elementary step SiHCl* + * → SiCl* + H* on tetragonal MoSi2(112) with Si termination
functional: harmonic transition-state theory on rev-vdW-DF2
remark: this method missed its lab check on barriers; the barrier may be too low, as DFT didn't follow the whole path
log10 k_fwd (s⁻¹) at 200 °C: 6.9
log10 k_fwd (s⁻¹) at 300 °C: 7.9
log10 k_fwd (s⁻¹) at 400 °C: 8.7

the reaction CHOH* → CH* + OH* on Mo(110)
functional: harmonic transition-state theory on r2SCAN+rVV10//rev-vdW-DF2
remark: the same calculation in rev-vdW-DF2 missed its lab check on barriers
log10 k_fwd (s⁻¹) at 200 °C: 11.3
log10 k_fwd (s⁻¹) at 300 °C: 11.7
log10 k_fwd (s⁻¹) at 400 °C: 12.0
log10(k_rev/s⁻¹) at 300 °C, per site at unit coverages: -10.0